| Formula | Space group | System | Theory | CBM effective mass [mₑ] |
|---|---|---|---|---|
| Nb2MoO6 | P42/mnm | - | r2SCAN+rVV10, without spin-orbit coupling, over all directions | 1.02 |
| cubic spinel CdIn$_2$O$_4$ | - | - | r2SCAN+rVV10 | 0.21 |
| monoclinic Bi$_3$O$_4$Cl | C2/c, no. 15 | - | HSE06 with spin-orbit coupling where it matters, over all directions | 0.48 |
| monoclinic Sn$_3$WO$_6$ | C2/c, no. 15 | carriers: electrons | HSE06 with spin-orbit coupling where it matters, over all directions | 0.78 |
| rhombohedral Mg$_3$MoO$_6$ | R3, no. 146 | - | HSE06 with spin-orbit coupling where it matters, over all directions | 2.92 |
| orthorhombic BaTe$_2$O$_6$ | Cmcm, no. 63 | - | HSE06 with spin-orbit coupling where it matters, over all directions | 1.06 |
| monoclinic SnSi$_2$O$_6$ | C2/c, no. 15 | - | r2SCAN+rVV10 | 0.50 |
| cubic Cd$_4$Al$_6$O$_{12}$Te | I$\bar{4}$3m, no. 217 | - | r2SCAN+rVV10, without spin-orbit coupling, over all directions | 0.35 |